BaAuAl₆ (P4/mmm), neutral antisite Au on the Al sublattice (AuAl) (5-fold site), supercell size: 32 atoms, reference: pure elements | WC (remark: doubtful: it includes the strain energy of another functional's geometry) | formation energy E_f -1.16 eV
Mg₃Ir₂RhSn₃ (P-62m), neutral vacant Ir site (VIr), supercell size: 27 atoms, reference: pure elements | r2SCAN+SOC (remark: doubtful: it includes the strain energy of another functional's geometry) | formation energy E_f 1.37 eV
(001)-oriented Ni₈Sb surface (I4/mmm), 5.4 Å thick layer | DFT-HSE06 (remark: doubtful: the cells may be in different spin or electronic states, so their differences needn't come from the stated change) | vacuum work function 4.55 eV
TiWMoAl (F-43m), neutral Ti-on-Al antisite, 32-atom cell | optB86b-vdW | electronic DOS in a window of about ±0.4 eV centered on the Fermi energy 0.816 states/eV per atom